Calculated properties

When ScCo₄Zn (F-43m) is calculated with r2SCAN, the elastic constant C44 is 39.0 GPa. We ran r2SCAN+rVV10 on La₆IrTe₅ (C2/m) and found that its elastic constant C44 is 35.7 GPa, its elastic constant C55 is 40.2 GPa, its elastic constant C66 is 28.3 GPa and its elastic constant C25 is 11.3 GPa. When Ba₂SrIn₃ (Cmmm) is calculated with r2SCAN, the elastic constant C66 is 7.6 GPa. When La₆IrSe₅ (C2/m) is calculated with r2SCAN+rVV10, the elastic constant C46 is 10.9 GPa. We ran r2SCAN on Sc3Zr3MnTe2 (P-62m) and found that its elastic constant C33 is 88.0 GPa. When V3MoCr4 (Pmmm) is calculated with r2SCAN, the elastic constant C66 is 61.9 GPa. When Ti₅Mn₄Co (P4/mmm) is calculated with r2SCAN, the elastic constant C44 is 50.2 GPa and the elastic constant C66 is 58.5 GPa. When La₆Co₂Ir (P-31m) is calculated with r2SCAN+rVV10, the elastic constant C13 is 13.7 GPa.